We ran r2SCAN+rVV10 on Cl4NpO in I4/m and found that its zz component of the O electric-field-gradient tensor in its principal axis system is 4.94 ×10²¹ V/m², its oxygen electric field gradient (EFG) asymmetry parameter is 0.00, its O NQCC (absolute value) is 3.06 MHz, its O NQR frequency ν_NQR (highest line) is 0.918 MHz, its zz component of the Cl electric-field-gradient tensor in its principal axis system is 7.96 ×10²¹ V/m² and its chlorine electric field gradient (EFG) asymmetry parameter is 0.10.

We ran DFT (r2SCAN) on ScFePd6 in P4/mmm and found that its CIELAB lightness L* is 80, its CIE 1976 a* coordinate is -2, its b* value is -7 and its C* value in CIELAB color space is 7.

We ran DFT (r2SCAN) on the Sr-Rh-Sn compound SrRh6Sn6 in Immm (remark: metallic, and in good metals electrons carry most of the heat) and found that its Pugh's ductility index (B/G) is 1.85, its longitudinal sound velocity vL is 5.02 km/s, its transverse speed of sound is 2.81 km/s, its mean sound speed is 3.13 km/s, its Debye temp. is 351 K and its minimum lattice thermal conductivity is 0.84 W/mK.

We ran DFT (r2SCAN) on the yttrium palladium phosphide YPd2P2 in P4/nmm and found that its plasma frequency is 4.15 eV, its Fermi velocity vF (rms) is 6.54 ×10⁵ m/s, its resistivity–mean free path product (ρλ) is 19.2 ×10⁻¹⁶ Ω m², its lowest plasma frequency ωp is 2.70 eV, its maximum plasma frequency is 4.71 eV and its electrical resistivity times electron mean free path (ρ·λ) for transport along the best axis is 14.8 ×10⁻¹⁶ Ω m².

We ran r2SCAN+rVV10 on GeK3S8U3 in R-3m and found that its average atomic basin volume of potassium from Bader analysis is 21.5 Å3, its average atomic basin volume of uranium from Bader analysis is 20.4 Å3, its average atomic basin volume of germanium from Bader analysis is 17.4 Å3 and its average atomic basin volume of sulfur from Bader analysis is 32.6 Å3.

We ran DFT (r2SCAN) on the barium protactinium plutonium oxide Ba3PaPu2O9 in C2/m and found that its minimum protactinium–oxygen bond distance d_min is 2.16 Å, its minimum plutonium–oxygen bond distance d_min is 2.19 Å and its minimum barium–oxygen bond distance d_min is 2.78 Å.

We ran hybrid DFT (HSE06) on Cr2GeTe6Tl2 in C2/m and found that its calculated Eg is 0.00 eV.

When CoFe4La3O15Sr2 in R3m is calculated with r2SCAN+U, the magnetic moment per atom is 0.00 μ_B/atom.

When the potassium thallium fluoride KTl4F5 in I4/m is calculated with DFT (r2SCAN), the average atomic basin volume of potassium from Bader analysis is 17.9 Å3, the average atomic basin volume of thallium from Bader analysis is 29.3 Å3 and the average atomic basin volume of fluorine from Bader analysis is 15.7 Å3.

We ran DFT (r2SCAN) on the Ru-Hf-Al compound Ru2HfAl in P4/mmm and found that its plasma frequency is 5.32 eV, its Fermi velocity vF (rms) is 5.81 ×10⁵ m/s, its resistivity–mean free path product (ρλ) is 10.8 ×10⁻¹⁶ Ω m², its lowest plasma frequency ωp is 4.80 eV, its maximum plasma frequency is 6.23 eV and its electrical resistivity times electron mean free path (ρ·λ) for transport along the best axis is 8.53 ×10⁻¹⁶ Ω m².

When the magnesium gold telluride MgAu5Te in P4/mmm is calculated with DFT (r2SCAN), the real relative permittivity (n² − k²) at 633 nm is -9.1 and the ε2 at 633 nm is 14.

When the lithium cadmium oxide Li4CdO3 in R-3m is calculated with DFT (r2SCAN), the number of 4d electrons per cadmium atom in filled states is 10, the centre of gravity of the occupied Cd 4d states with respect to the top of the valence band is -6.48 eV, the number of 2p electrons per oxygen atom in filled states is 5.4 and the centre of gravity of the occupied O 2p states with respect to the top of the valence band is -1.44 eV.